First-principles data

According to LAK ΔSCF on r2SCAN geometries, an O atom (of a hydroxyl; neighbours Zn at 1.91 Å (which has 4 O), Zn at 2.00 Å (3 O); H at 0.979 Å; 0.98 Å from the defect) at interstitial H (charge -1; as a hydroxyl; nearest metals Zn at 2.5 Å, Zn at 2.6 Å, In at 2.6 Å, In at 2.8 Å and Ga at 2.8 Å) in amorphous oxide with a metal composition of In:Ga:Zn = 2:1:1 (remark: a learned potential made the glass; metals trap two of the electrons, and in HSE06 such forms are almost never as stable as charge +1; includes a lasting rearrangement of the glass; without the cell's charged background, about 0.2 eV higher per unit of positive charge) has a ΔBE(O 1s) relative to the O mean in the defect-free film of 0.22 eV.
According to PBEsol ΔSCF on r2SCAN+rVV10 geometries, an O atom (bonded to H and C, and to Hf of the surface; donating an H bond to O) of intact adsorbed MeOH on fluorinated monoclinic HfO2(001), with 7.6 bridging F per nm² (coverage 0.95 per nm²) (remark: not checked against measurements; one of several forms of this termination; the surface is metastable, as it has a lower form) has a ΔBE(O 1s) vs. O bonded to H and C in MeOH(g) of 0.20 eV.
According to r2SCAN ΔSCF, an O atom (neighbours Zn at 1.89 Å (which has 4 O), Zn at 1.96 Å (5 O), In at 1.98 Å (5 O); 2.5 Å from the defect) at an O vacancy holding one H (charge -1; as H on metal; the missing O was bonded to 4 In; nearest metals Ga at 1.7 Å, In at 1.7 Å, In at 1.8 Å, In at 3.2 Å and Zn at 3.6 Å) in amorphous oxide with a metal composition of In:Ga:Zn = 4:1:1 (remark: not checked against measurements; a learned potential made the glass; it may ionize in a larger cell; metals trap two of the electrons, and in HSE06 such forms are almost never as stable as charge +1; without the cell's charged background, about 0.2 eV higher per unit of positive charge) has a ΔBE(O 1s) relative to the O mean in the defect-free film of -0.70 eV.
At the HSE06 ΔSCF on r2SCAN geometries level, an O atom (neighbours Zn at 1.95 Å (which has 4 O), Zn at 2.15 Å (4 O), In at 2.15 Å (5 O), In at 2.26 Å (5 O); 2.6 Å from the defect) at an O vacancy holding one H (charge +1; as H on metal; the missing O was bonded to 1 In and 3 Zn; nearest metals Zn at 2.0 Å, In at 2.1 Å, Zn at 2.4 Å, Zn at 2.5 Å and Zn at 3.4 Å) in amorphous oxide with a metal composition of In:Ga:Zn = 3:1:2 (remark: not checked against measurements; a learned potential made the glass; without the cell's charged background, about 0.2 eV higher per unit of positive charge) shows a ΔBE(O 1s) relative to the O mean in the defect-free film of -0.06 eV.
At the PBEsol ΔSCF on HSE06 geometries level, an O atom (bonded to 4 Hf at 2.08 to 2.25 Å; 2.2 Å into the amorphous HfO2 from the SiO2/HfO2 interface nearest the channel's lower face) in a stack of HfO$_2$ on Si(001) with a nitrided SiO$_2$ interfacial layer (remark: atoms' shifts narrowly missed their lab check; one small model of the interface; a final state kept from drawing electrons into an empty level; includes this model's interface dipole) shows an O 1s core-level shift (CLS) from the average BE inside the amorphous SiO$_2$ covering the channel's upper face of -0.61 eV, an O 1s core-level shift in the initial-state approximation, relative to the average for atoms inside the amorphous SiO$_2$ covering the top face of the channel of 0.47 eV and a core-hole relaxation part of the O 1s chemical shift with respect to the interior average of the amorphous SiO$_2$ on the channel's upper surface of -1.08 eV.
At the r2SCAN ΔSCF level, an O atom (bonded to 2 Ti at 1.88 to 2.13 Å and 2 Zr at 2.31 to 2.68 Å; 1.8 Å into the amorphous ZrO2 from the electrode's outer plane) in a stack of amorphous ZrO2 between TiN(001) electrodes with 5.2 more O per nm² (remark: atoms' shifts narrowly missed their lab check; one small model of the interface; the shift's zero is unsure by a few tenths of an eV) shows an O 1s binding energy shift relative to the average in amorphous ZrO$_2$ at 3 to 5.5 Å from the metal of -0.66 eV.
At the r2SCAN ΔSCF level, an O atom (neighbours Ga at 1.82 Å (which has 4 O), Zn at 1.88 Å (3 O), In at 2.54 Å (4 O); 3.37 Å from the defect) at an O vacancy (charge 0; the missing O was bonded to 2 In and 1 Ga; nearest metals In at 1.5 Å, Ga at 1.9 Å, Zn at 3.0 Å, In at 3.1 Å and Ga at 3.4 Å) in a-InGaZnO$_4$ at a low density of 4.75 g/cm³ (remark: not checked against measurements; a learned potential made the glass; includes a lasting rearrangement of the glass) shows a ΔBE(O 1s) relative to the O mean in the defect-free film of -0.52 eV.
At the r2SCAN ΔSCF level, an O atom (neighbours Ga at 1.90 Å (which has 4 O), Zn at 1.96 Å (3 O), Zn at 2.11 Å (5 O), In at 2.14 Å (5 O); 2.59 Å from the defect) at an O vacancy holding one H (charge +1; as H on metal; the missing O was bonded to 2 In and 2 Zn; nearest metals Zn at 2.0 Å, In at 2.1 Å, In at 2.4 Å, Zn at 2.6 Å and Zn at 3.1 Å) in amorphous oxide with a metal composition of In:Ga:Zn = 3:1:1 (remark: not checked against measurements; a learned potential made the glass; without the cell's charged background, about 0.2 eV higher per unit of positive charge) shows a ΔBE(O 1s) relative to the O mean in the defect-free film of 1.09 eV.
At the r2SCAN ΔSCF level, an O atom (neighbours Ga at 1.81 Å (which has 4 O), Zn at 1.91 Å (4 O), Zn at 1.93 Å (4 O); 2.6 Å from the defect) at interstitial H (charge -1; as H on metal; nearest metals Zn at 1.6 Å, Zn at 1.8 Å, Zn at 2.8 Å, Zn at 3.2 Å and Ga at 3.3 Å) in amorphous oxide of Ga and Zn in the atomic ratio 1:2 (remark: not checked against measurements; a learned potential made the glass; usually not the lowest form at this charge; includes a lasting rearrangement of the glass; without the cell's charged background, about 0.2 eV higher per unit of positive charge) shows a ΔBE(O 1s) relative to the O mean in the defect-free film of 0.12 eV.
At the r2SCAN ΔSCF on HSE06 geometries level, an O atom (bonded to 2 Si at 1.70 to 1.71 Å and 1 Hf at 2.33 Å; 1.4 Å into the amorphous SiO2 from the interface) in a stack of amorphous HfO2 on amorphous SiO2 (remark: atoms' shifts narrowly missed their lab check; one small model of the interface; includes this model's interface dipole) shows an E$_B$ − ⟨E$_B$⟩ for O 1s (average taken inside the amorphous HfO$_2$) of 2.19 eV.
According to r2SCAN ΔSCF, an O atom (of a hydroxyl; neighbours In at 2.12 Å (which has 6 O), In at 2.20 Å (5 O), Zn at 2.27 Å (5 O); H at 0.987 Å; 0.99 Å from the defect) at interstitial H (charge -1; as a hydroxyl; nearest metals Zn at 2.6 Å, In at 2.7 Å, In at 2.7 Å, In at 2.8 Å and Zn at 3.0 Å) in amorphous oxide with a metal composition of In:Ga:Zn = 2:1:2 (remark: a learned potential made the glass; metals trap two of the electrons, and in HSE06 such forms are almost never as stable as charge +1; includes a lasting rearrangement of the glass; without the cell's charged background, about 0.2 eV higher per unit of positive charge) has a ΔBE(O 1s) relative to the O mean in the defect-free film of 0.54 eV.
At the r2SCAN ΔSCF on r2SCAN+rVV10 geometries level, an O atom (in C7H6O; bonded to C, and to Si of the surface) of reacted benzaldehyde (inserted into a surface Si-Si bond) on (OH + H)/Si(100)-(2×1) (one pair per dimer, all OH on one side of the row) (surface coverage 0.85 nm⁻²) (remark: not checked against measurements; other products may be lower) shows a core-level O 1s binding-energy shift (relative to O bonded to C in gaseous benzaldehyde) of -1.24 eV, an initial-state part of the O 1s shift (relative to O bonded to C in gaseous benzaldehyde) of 0.49 eV and a final-state (screening) part of the O 1s shift (relative to O bonded to C in gaseous benzaldehyde) of -1.73 eV.
According to PBEsol ΔSCF on HSE06 geometries, an O atom (bonded to 1 H at 0.99 Å and 2 Si at 1.74 to 1.88 Å; bonded to the added H; 1.1 Å into the amorphous SiO2 from the interface) at interstitial H (charge +1; 1.3 Å into the amorphous SiO2 from the interface) in a stack of SiO$_2$ on (110)-oriented Si$_{0.75}$Ge$_{0.25}$ strained to match the silicon lattice (remark: atoms' shifts narrowly missed their lab check; one small model of the interface) has an O 1s core-electron binding energy shift (ΔCEBE), zeroed at the interior average of the amorphous SiO$_2$ film without the defect of 1.77 eV, an O 1s core-level shift in the initial-state approximation, relative to the average for atoms inside the amorphous SiO$_2$ in the absence of the defect of 2.76 eV and a final-state shift ΔE$_{FS}$(O 1s) vs. the mean line inside a-SiO$_2$ without the defect of -0.99 eV.
According to LAK ΔSCF on r2SCAN geometries, an O atom (neighbours Ga at 1.83 Å (which has 5 O), Ga at 1.88 Å (4 O), In at 2.14 Å (6 O); 2.69 Å from the defect) at interstitial H (charge -1; as H on metal; nearest metals Zn at 1.7 Å, Ga at 1.9 Å, Zn at 2.6 Å, Ga at 2.9 Å and In at 3.0 Å) in amorphous oxide with a metal composition of In:Ga:Zn = 1:2:1 (remark: not checked against measurements; a learned potential made the glass; usually not the lowest form at this charge; includes a lasting rearrangement of the glass; without the cell's charged background, about 0.2 eV higher per unit of positive charge) has a ΔBE(O 1s) relative to the O mean in the defect-free film of -0.83 eV.
At the LAK ΔSCF on r2SCAN geometries level, an O atom (of a hydroxyl; neighbours Ga at 2.01 Å (which has 5 O), Ga at 2.11 Å (6 O), In at 2.25 Å (5 O); H at 0.991 Å; 0.99 Å from the defect) at an O vacancy holding two H (charge +2; as one H on metal and a hydroxyl; the missing O was bonded to 3 Ga; nearest metals Ga at 1.8 Å, Ga at 2.4 Å, Ga at 2.8 Å, Ga at 2.9 Å and Ga at 3.1 Å) in amorphous oxide with a metal composition of In:Ga:Zn = 1:4:1 (remark: a learned potential made the glass; without the cell's charged background, about 0.2 eV higher per unit of positive charge) shows a ΔBE(O 1s) relative to the O mean in the defect-free film of 1.46 eV.
According to LAK ΔSCF on r2SCAN geometries, an O atom (neighbours In at 2.08 Å (which has 5 O), In at 2.13 Å (5 O), In at 2.38 Å (6 O), In at 2.64 Å (6 O); 3.89 Å from the defect) at an O vacancy (charge 0; the missing O was bonded to 4 In; nearest metals In at 1.8 Å, In at 2.2 Å, In at 2.9 Å, In at 3.0 Å and In at 3.1 Å) in amorphous In$_2$O$_3$ (a-In$_2$O$_3$) (remark: not checked against measurements; a learned potential made the glass; it may ionize in a larger cell; includes a lasting rearrangement of the glass) has a ΔBE(O 1s) relative to the O mean in the defect-free film of -0.23 eV.